DFT results

Compound & Symmetry & Case & Method & Formation energy with Fermi level at valence band top (charge 0) [eV] & Formation energy with Fermi level at valence band top (charge -1) [eV] \\
\hline
orthorhombic PdS2 & Pbca & O on S's site, in the growth that favours it most & r2SCAN+rVV10 with HSE06 band edges & 1.24 & 2.39 \\